1. Ti4NbRu5 [P4/m]: PBEsol elastic stiffness constant C44 94.08 GPa
2. Si2SnGe [P31m]: PET-MAD-S 1.6 (machine-learned potential) elastic stiffness constant C44 32.41 GPa, ν_VRH 0.254, empirical Vickers hardness estimate 6.030 GPa, polycrystalline longitudinal sound velocity 5.341 km/s, isotropic aggregate VS 3.067 km/s, θD^el 350.6 K
3. ThCu2 [P6/mmm]: MACE-MPA-0 (machine-learned potential) elastic stiffness constant C44 31.30 GPa, ν_VRH 0.359
4. PbSi2Ge3 [I-4m2]: PBE elastic stiffness constant C44 40.97 GPa